Relaxed structures from a DFT study of the etch step CH3F(g) → CH3 (on 2 Ag) + F (on 3 Ag) (CH3F breaking its C-F bond) on bare Ag(111)

They can include metastable forms and reference structures, such as a clean host or a free molecule. Learned potentials proposed many of the starting structures, and made any amorphous part.

A slab (Ag64CFH3), relaxed in r2SCAN+rVV10 with the first 32 atoms held:
69
Lattice="11.5303 0 0 -5.7651 9.9855 0 0 0 25" pbc="T T F"
Ag 0 1.664 6
Ag 2.883 1.664 6
Ag 5.765 1.664 6
Ag 8.648 1.664 6
Ag -1.441 4.161 6
Ag 1.441 4.161 6
Ag 4.324 4.161 6
Ag 7.206 4.161 6
Ag -2.883 6.657 6
Ag 0 6.657 6
Ag 2.883 6.657 6
Ag 5.765 6.657 6
Ag -4.324 9.153 6
Ag -1.441 9.153 6
Ag 1.441 9.153 6
Ag 4.324 9.153 6
Ag 1.441 0.832 8.354
Ag 4.324 0.832 8.354
Ag 7.206 0.832 8.354
Ag 10.089 0.832 8.354
Ag 0 3.329 8.354
Ag 2.883 3.329 8.354
Ag 5.765 3.329 8.354
Ag 8.648 3.329 8.354
Ag -1.441 5.825 8.354
Ag 1.441 5.825 8.354
Ag 4.324 5.825 8.354
Ag 7.206 5.825 8.354
Ag -2.883 8.321 8.354
Ag 0 8.321 8.354
Ag 2.883 8.321 8.354
Ag 5.765 8.321 8.354
Ag 2.873 0.006 10.694
Ag 5.759 0.006 10.693
Ag 8.64 0.006 10.697
Ag 11.521 0.005 10.695
Ag 1.433 2.502 10.698
Ag 4.315 2.501 10.697
Ag 7.199 2.501 10.695
Ag 10.081 2.5 10.695
Ag -0.008 4.996 10.694
Ag 2.874 4.998 10.697
Ag 5.756 4.998 10.696
Ag 8.64 4.999 10.702
Ag -1.452 7.493 10.7
Ag 1.435 7.496 10.693
Ag 4.315 7.495 10.695
Ag 7.199 7.493 10.703
Ag -0.01 1.67 13.046
Ag 2.873 1.67 13.047
Ag 5.756 1.67 13.045
Ag 8.638 1.67 13.044
Ag -1.447 4.164 13.04
Ag 1.431 4.167 13.047
Ag 4.312 4.166 13.045
Ag 7.192 4.162 13.039
Ag -2.894 6.663 13.05
Ag -0.002 6.662 13.031
Ag 2.871 6.664 13.047
Ag 5.748 6.663 13.04
Ag -4.335 9.165 13.041
Ag -1.448 9.167 13.031
Ag 1.432 9.16 13.043
Ag 4.313 9.16 13.045
F -2.81 6.726 15.744
H -0.802 6.787 16.018
H -1.645 8.366 16.002
C -1.695 7.328 16.336
H -1.818 7.273 17.417
